{"formula": "TiRhCuAl", "sg": "F-43m", "case": "neutral Al-on-Ti antisite, 32-atom cell", "xc": "r²SCAN", "mean outward shift of the defect site's first shell of neighbours [Å]": -0.034, "largest shift of a host atom [Å]": 0.081}
{"formula": "NbFe2Pd9", "sg": "P4/mmm", "case": "neutral Fe-on-Pd antisite (site 2 of 4), 48-atom cell", "xc": "PBEsol", "remark": "not the ground state", "mean outward shift of the defect site's first shell of neighbours [Å]": -0.038, "largest shift of a host atom [Å]": 0.051}
{"formula": "ScInO3", "sg": "R3", "case": "neutral In vacancy (site 2 of 2), 40-atom cell", "xc": "HSE06", "mean outward shift of the defect site's first shell of neighbours [Å]": 0.179, "largest shift of a host atom [Å]": 0.188}
{"formula": "ordered Hf0.6Zr0.4S1.6Te0.4", "sg": "P-3m1", "case": "neutral Zr-on-Hf antisite defect (Zr_Hf) (site 2 of 2), 45 atoms/cell", "xc": "r2SCAN+D3(BJ)", "mean outward shift of the defect site's first shell of neighbours [Å]": 0.021, "largest shift of a host atom [Å]": 0.021}
{"formula": "Y2NiCuC", "sg": "P4/mmm", "case": "neutral C-on-Ni antisite defect (C_Ni), 30 atoms/cell", "xc": "r²SCAN", "mean outward shift of the defect site's first shell of neighbours [Å]": -0.453, "largest shift of a host atom [Å]": 0.453}
{"formula": "W3Mo3Pt2", "sg": "P-4m2", "case": "neutral Pt vacancy (next to 4 Mo and 8 W), 32-atom cell", "xc": "r²SCAN", "mean outward shift of the defect site's first shell of neighbours [Å]": -0.045, "largest shift of a host atom [Å]": 0.063}
{"formula": "YTiIr2Al", "sg": "I-4m2", "case": "neutral Y-site vacancy (V_Y), 25 atoms/cell", "xc": "r²SCAN", "mean outward shift of the defect site's first shell of neighbours [Å]": 0.007, "largest shift of a host atom [Å]": 0.075}
{"formula": "ordered CoTeCl0.5Br0.5", "sg": "Pmm2", "case": "neutral Te-site vacancy (V_Te) (site 2 of 2), 24 atoms/cell", "xc": "r2SCAN+rVV10", "mean outward shift of the defect site's first shell of neighbours [Å]": 0.211, "largest shift of a host atom [Å]": 0.345}
{"formula": "Ti2Ta4Nb", "sg": "P-1", "case": "neutral Ta-on-Ti antisite defect (Ta_Ti), 35 atoms/cell", "xc": "r²SCAN", "mean outward shift of the defect site's first shell of neighbours [Å]": 0.001, "largest shift of a host atom [Å]": 0.046}
{"formula": "MoIr2Co", "sg": "Cmcm", "case": "neutral Ir-on-Mo antisite, 32-atom cell", "xc": "r²SCAN", "mean outward shift of the defect site's first shell of neighbours [Å]": -0.004, "largest shift of a host atom [Å]": 0.035}
{"formula": "TbRh3B", "sg": "Pm-3m", "case": "neutral Rh vacancy, 35-atom cell", "xc": "PBEsol", "mean outward shift of the defect site's first shell of neighbours [Å]": -0.362, "largest shift of a host atom [Å]": 0.362}
{"formula": "Ta2Sn2S7Se", "sg": "P3m1", "case": "neutral S-on-Sn antisite (site 2 of 2), 48-atom cell", "xc": "r2SCAN+D3(BJ)", "mean outward shift of the defect site's first shell of neighbours [Å]": -0.088, "largest shift of a host atom [Å]": 0.093}
{"formula": "In3Ga5P2Sb6", "sg": "Pmm2", "case": "neutral P vacancy (next to 4 Ga), 32-atom cell", "xc": "r²SCAN", "mean outward shift of the defect site's first shell of neighbours [Å]": -0.025, "largest shift of a host atom [Å]": 1.012}
{"formula": "TiAg2Al9", "sg": "P4/mmm", "case": "neutral Al-site vacancy (V_Al) (site 1 of 4), 48 atoms/cell", "xc": "r²SCAN", "mean outward shift of the defect site's first shell of neighbours [Å]": -0.084, "largest shift of a host atom [Å]": 0.626}
{"formula": "SnGe7Se8", "sg": "Pm", "case": "neutral Se vacancy (site 5 of 8), 32-atom cell", "xc": "rVV10", "mean outward shift of the defect site's first shell of neighbours [Å]": -0.353, "largest shift of a host atom [Å]": 0.381}
{"formula": "Ca2PdZn3Al4", "sg": "P-4m2", "case": "neutral Ca vacancy, 30-atom cell", "xc": "r²SCAN", "mean outward shift of the defect site's first shell of neighbours [Å]": -0.009, "largest shift of a host atom [Å]": 0.121}
{"formula": "TaNb2Mo2Si10", "sg": "Fmmm", "case": "neutral Mo-site vacancy (V_Mo), 45 atoms/cell", "xc": "r²SCAN", "mean outward shift of the defect site's first shell of neighbours [Å]": -0.026, "largest shift of a host atom [Å]": 0.102}
{"formula": "Sn4GeSi9", "sg": "Cm", "case": "neutral Sn-site vacancy (V_Sn) (site 1 of 4), 42 atoms/cell", "xc": "r²SCAN", "mean outward shift of the defect site's first shell of neighbours [Å]": -0.521, "largest shift of a host atom [Å]": 0.554}
{"formula": "Pt4Pd3Ni", "sg": "C2/m", "case": "neutral Ni-on-Pd antisite defect (Ni_Pd) (next to 2 Ni, 2 Pd and 8 Pt), 32 atoms/cell", "xc": "r²SCAN", "mean outward shift of the defect site's first shell of neighbours [Å]": -0.041, "largest shift of a host atom [Å]": 0.123}
{"formula": "ordered PtGe0.5Sn0.5", "sg": "Pmmn", "case": "neutral Pt-site vacancy (V_Pt), 32 atoms/cell", "xc": "r²SCAN", "mean outward shift of the defect site's first shell of neighbours [Å]": -0.053, "largest shift of a host atom [Å]": 0.110}
{"formula": "ordered In0.625Ga0.375P", "sg": "Cm", "case": "neutral In-site vacancy (V_In) (site 3 of 5), 32 atoms/cell", "xc": "r²SCAN", "mean outward shift of the defect site's first shell of neighbours [Å]": -0.285, "largest shift of a host atom [Å]": 0.301}
{"formula": "TaW4", "sg": "I4/m", "case": "neutral W-on-Ta antisite defect (W_Ta), 25 atoms/cell", "xc": "r²SCAN", "mean outward shift of the defect site's first shell of neighbours [Å]": -0.017, "largest shift of a host atom [Å]": 0.018}
{"formula": "PrBi2O4I", "sg": "P4/mmm", "case": "neutral I-site vacancy (V_I), 32 atoms/cell", "xc": "PBEsol", "mean outward shift of the defect site's first shell of neighbours [Å]": -0.002, "largest shift of a host atom [Å]": 0.028}
{"formula": "manganese(II) fluorosulfate", "sg": "P-3", "case": "neutral F-site vacancy (V_F), 33 atoms/cell", "xc": "r2SCAN+rVV10", "mean outward shift of the defect site's first shell of neighbours [Å]": -0.134, "largest shift of a host atom [Å]": 0.134}